DFT results

We ran DFT (PBEsol) on InPd2Sb(100) [No. 31] (3.9 Å thick layer) and found that its surface energy σ is 1.01 J/m². We ran DFT (PBEsol) on CoNaO2(010) [No. 59] (4.3 Å thick layer) and found that its surface energy σ is 0.32 J/m². In the lab, Au (fcc, Fm-3m) shows a mean surface energy of 1.4 J/m². We ran PW91 on Au(110) [No. 229] (9.2 Å thick layer) (remark: doubtful: it includes the strain energy of another functional's geometry) and found that its surface energy σ is 0.65 J/m². When half-Heusler SnCuMg(110) (4.4 Å thick layer) is calculated with DFT (PBE), the surface energy σ is 0.80 J/m². We ran DFT (PBEsol) on PtSeTe(11-20) [No. 156] (9.8 Å thick layer) (remark: doubtful: it includes the strain energy of another functional's geometry) and found that its surface energy σ is 0.91 J/m². We ran PET-OMAD-S (machine-learned potential) on B2 RuSc(110) (9.0 Å thick layer) and found that its surface energy σ is 2.02 J/m². We ran PET-MAD-S 1.6 (machine-learned potential) on the (010) surface of VRuO4 [Cmmm] (6.7 Å film) and found that its surface energy σ is 0.62 J/m². Experimentally, Nb (Im-3m) has a mean surface energy of 2.1 J/m² (high temperature, printed temperature unit doubtful). We ran EAM (force field) on Nb(001) (19.6 Å thick layer) and found that its surface energy σ is 2.36 J/m². We ran PET-MAD-S 1.6 (machine-learned potential) on GaScAlN3(110) [No. 107] (4.3 Å thick layer) and found that its surface energy σ is 1.19 J/m². We ran r2SCAN meta-GGA on VTiSi2(100) [No. 71] (6.8 Å thick layer) (remark: doubtful: it includes the strain energy of another functional's geometry) and found that its surface energy σ is 1.88 J/m². When Sn2STe(11-20) [No. 166] (8.5 Å thick layer) is calculated with PET-OMAD-S (machine-learned potential), the surface energy σ is 0.27 J/m². When rock salt InN(001) [No. 225] (4.7 Å thick layer) is calculated with DFT (PBEsol), the surface energy σ is 0.92 J/m². When the (110) surface of BSb [F-43m] (5.5 Å film) is calculated with RPBE, the surface energy σ is 1.07 J/m². When Cs2Te(001) [No. 62] (11.4 Å thick layer) is calculated with DFT (PBEsol), the surface energy σ is 0.17 J/m². In experiments on Ni (Fm-3m), the mean surface energy is 2.28 J/m² (crystal-vapor). We ran DFT-LDA on Ni(111) (8.0 Å thick layer) (remark: doubtful: it includes the strain energy of another functional's geometry) and found that its surface energy σ is 2.61 J/m². We ran WC on Zn2CdMgO4(010) [No. 38] (7.9 Å thick layer) (remark: doubtful: it includes the strain energy of another functional's geometry) and found that its surface energy σ is 2.63 J/m². We ran DFT (PBE) on the (100) surface of CeFeCoGe2 [I-4m2] (8.0 Å film) (remark: doubtful: it includes the strain energy of another functional's geometry) and found that its surface energy σ is 1.68 J/m². When FeSb2(010) [No. 58] (16.3 Å thick layer) is calculated with PET-OMat-S (machine-learned potential), the surface energy σ is 0.88 J/m². We ran DFT-LDA on L10 GaMn(110) [No. 123] (9.4 Å thick layer) and found that its surface energy σ is 1.89 J/m². When the (0001) surface of Mg3Sn [P63/mmc] (10.3 Å film) is calculated with MACE-MPA-0 (machine-learned potential), the surface energy σ is 0.46 J/m². We ran DFT (PBE) on the (100) surface of Pd2TeSe3 [P21] (18.2 Å film) and found that its surface energy σ is 0.36 J/m². Measurements on CdO (Fm-3m) find a mean surface energy of 0.5 J/m² (rough surface enthalpy from heat of dissolution of powder, heat of solution calorimetry). When zinc blende CdO(110) (3.5 Å thick layer) is calculated with MACE-MPA-0 (machine-learned potential), the surface energy σ is 0.58 J/m². When SnZnO3(100) [No. 12] (19.0 Å thick layer) is calculated with PBE+D3(BJ) (remark: doubtful: it includes the strain energy of another functional's geometry), the surface energy σ is 0.89 J/m². We ran PW91 on WC-type ZrS(11-20) [No. 187] (3.5 Å thick layer) (remark: doubtful: it includes the strain energy of another functional's geometry) and found that its surface energy σ is 1.43 J/m².